First-principles data

We ran PBEsol on Si at the Σ13 (510)[001] symmetric tilt grain boundary in fcc Cu (one solute atom per 0.98 nm²) (remark: the same calculation in r2SCAN missed its lab check) and found that its energy change on moving the solute from a substitutional site in bulk Cu to the most stable segregation site is -0.33 eV.